{"compound": "O vacancy with added NH near the interface of nitrided SiO2 on the polar faces of 4H-SiC", "system": "0.9 Å into the amorphous SiO2 from interface 1, the Si face, (0001), of 4H-SiC against nitrided SiO2", "method": "TASK", "remark": "one site in one model; the passivant doesn't stay bonded at the defect; includes a wider rearrangement of the stack; its rebonding leaves an atom further out short of a bond; the same calculation in HSE06 missed its lab check", "thermodynamic transition level ε(+2/0) relative to the 4H-SiC valence band maximum [eV]": 0.41}